Calculated properties

compound; case; functional; remark; segregation energy at the most favorable segregation site, referenced to the lowest-energy bulk Mo site (negative means segregation is favorable) [eV]
P at the Σ3 (110) twist grain boundary in bcc Mo; 1.19 solute atoms per nm²; RPBE; the same calculation in r2SCAN missed its lab check; -0.41